DFT results

Formula, Symmetry, Case, Method, Remark, Result
cubic GaP, -, "Mn on the Ga site, charge 0, spin 2, about C3v symmetry, nucleus: Mn with 4 P at 2.40 to 2.42 Å, part of the defect and with the most spin", PBEsol on HSE06 geometries, "not checked against measurements; rough, as it's sensitive to the k-mesh", ⁵⁵Mn quadrupole coupling constant C_Q 38.3 MHz
wurtzite GaN, -, "As–Mn defect pair (As(N)–Mn(Ga)), charge +1, spin 3/2, about Cs symmetry, nucleus: Mn with 3 N at 1.89 to 1.90 Å and 1 As at 2.28 Å, part of the defect and with the most spin", r2SCAN on HSE06 geometries, not checked against measurements, ⁵⁵Mn quadrupole coupling constant C_Q -76.1 MHz
zinc-blende SiGe, F-43m, "interstitial Mn, an ordered alloy, charge +1, spin 2, about C3v symmetry, nucleus: Mn with 4 Si at 2.40 to 2.52 Å and 6 Ge at 2.81 to 2.83 Å, part of the defect and with the most spin", PBEsol on HSE06 geometries, not checked against measurements, ⁵⁵Mn quadrupole coupling constant C_Q -35.4 MHz
tetragonal rutile SnO2, -, "Mn on the Sn site, charge +1, spin 2, about C2v symmetry, nucleus: Mn with 6 O at 1.85 to 2.05 Å, part of the defect and with the most spin", HSE06, not checked against measurements, ⁵⁵Mn quadrupole coupling constant C_Q 15.2 MHz; electric field gradient asymmetry parameter 0.82